Q: What does DFT-PBEsol give for SnNbH4 in R-3m?
A: The density of states within about 0.2 eV of the Fermi level is 0.405 states/eV per atom.

Task: estimate the LDA (VWN) result for WAsBr in P-6m2.
Answer: density of states within about 0.2 eV of the Fermi level 0.772 states/eV per atom

Task: estimate the r2SCAN+rVV10 result for VMoSSe3 in P3m1 (on the lattice of TaMoSSe3).
Answer: density of states within about 0.2 eV of the Fermi level 0.083 states/eV per atom, spin polarisation near the Fermi level -35.97 % and largest spin moment on one atom 1.111 μB

Q: What does DFT-PBE give for CGe<sub>2</sub>PbSi<sub>2</sub> in P3m1 (cell parameters taken from HfSi<sub>2</sub>CGe<sub>2</sub>)?
A: The density of states within about 0.2 eV of the Fermi level is 0.265 states/eV per atom.

Measurements on SrRuO3 (perovskite, Pnma) find an ordered moment of 1.4 μB (for Ru, neutron diffraction).
Q: What does DFT-PBE give for cubic SrRuO3 in Pm-3m?
A: The density of states within about 0.2 eV of the Fermi level is 0.481 states/eV per atom, the spin polarisation near the Fermi level is 1.25 % and the largest spin moment on one atom is 1.157 μB.

Q: What does DFT-PBE give for AlGaZn in P4mm?
A: The density of states within about 0.2 eV of the Fermi level is 0.349 states/eV per atom and the mean Fermi velocity is 12.20 10⁵ m/s.

Q: What does WC give for ZrN (zirconium(III) nitride) in P6<sub>3</sub>/mmc?
A: The density of states within about 0.2 eV of the Fermi level is 0.347 states/eV per atom and the mean Fermi velocity is 5.644 10⁵ m/s.

Task: estimate the RPBE result for eta-Hf<sub>3</sub>N<sub>2</sub> in R-3m.
Answer: density of states within about 0.2 eV of the Fermi level 0.292 states/eV per atom